Compound	Space group	expt.	Functional	Remark	B/G ratio	vl [km/s]	Transverse sound velocity [km/s]	Debye sound velocity vD [km/s]	Debye temperature (ΘD) [K]	κph,min [W/mK]
InZnNbMg	Pmmm	-	r2SCAN	metallic, and in good metals electrons carry most of the heat	1.50	5.29	3.14	3.48	396	0.94
ordered SrSe0.5S0.5	R-3m	-	r²SCAN+rVV10	-	1.51	4.79	2.84	3.15	306	0.62
KTlH2F4	I422	-	r2SCAN	-	3.11	3.14	1.49	1.68	205	0.57
indium(II) selenide	Pnnm	InSe (hexagonal): Debye temperature = 190 K	r²SCAN+rVV10	-	1.59	3.10	1.82	2.01	202	0.42